First-principles data

1. La2Ir3PtSi4 in P-4m2: DFT-r2SCAN colour CIELAB (L*) 73, colour CIELAB (a*) 5, colour CIELAB (b*) 9, colour CIELAB (C*) 10
2. Pt3Ir in P4/nmm: DFT-r2SCAN colour CIELAB (L*) 90, colour CIELAB (a*) 1, colour CIELAB (b*) 3, colour CIELAB (C*) 3
3. Ga3Pt4Ca2Sb in P-4m2: DFT-r2SCAN colour CIELAB (L*) 83, colour CIELAB (a*) 2, colour CIELAB (b*) 6, colour CIELAB (C*) 7
4. MnMoTa2 in Fm-3m: DFT-r2SCAN colour CIELAB (L*) 78, colour CIELAB (a*) 0.00, colour CIELAB (b*) -5, colour CIELAB (C*) 5